With r2SCAN, we obtain for the Ga5 Mn1 Sc6 (001) surface (Immm, orthorhombic) (slab thickness = 20.8 Å) a surface energy γ of 1.3 J m⁻².